Computed values

crystal & case & method & remark & result \\
\hline
a-InZnO (In:Zn = 1:1) & O atom (bonded to 2 In and 2 Zn; 3.80 Å from the defect) at interstitial H (charge -1; as a hydroxyl; nearest metals Zn at 2.3 Å, In at 2.5 Å, Zn at 2.5 Å, Zn at 2.7 Å and In at 3.0 Å) & r²SCAN & such values missed their lab check; a learned potential made the glass; it may ionize in a larger cell; metals trap two of the electrons, and in HSE06 such forms are almost never as stable as charge +1; includes a lasting rearrangement of the glass & ¹⁷O quadrupolar coupling constant C_Q 2.16 MHz; quadrupole asymmetry parameter η 0.64 \\
a-InZnO (In:Zn = 2:1) & O atom (bonded to 3 In and 1 Zn; to 4 In and 1 Zn without the defect; 2.49 Å from the defect) at an O vacancy (charge +2; the missing O was bonded to 3 In and 1 Zn; nearest metals In at 2.0 Å, Zn at 2.4 Å, In at 2.5 Å, In at 2.6 Å and Zn at 3.2 Å) & r²SCAN & such values missed their lab check; a learned potential made the glass & ¹⁷O quadrupolar coupling constant C_Q -1.80 MHz; quadrupole asymmetry parameter η 0.56 \\
a-InGaZnO (In:Ga:Zn = 3:1:1) & O atom (bonded to 3 In and 1 Zn at 2.02 to 2.25 Å), quenched, defect-free, sample ID 7 & HSE06 on r2SCAN geometries & such values missed their lab check; a learned potential made the glass & ¹⁷O quadrupolar coupling constant C_Q 2.77 MHz \\
a-InGaZnO (In:Ga:Zn = 1:2:1) & O atom (bonded to 3 Ga; 3.30 Å from the defect) at an O vacancy holding one H (charge -1; as H on metal; the missing O was bonded to 1 In and 2 Zn; nearest metals Zn at 1.7 Å, Zn at 1.9 Å, In at 2.3 Å, Ga at 3.3 Å and Ga at 3.7 Å) & HSE06 on r2SCAN geometries & such values missed their lab check; a learned potential made the glass; metals trap two of the electrons, and in HSE06 such forms are almost never as stable as charge +1 & ¹⁷O quadrupolar coupling constant C_Q 4.64 MHz \\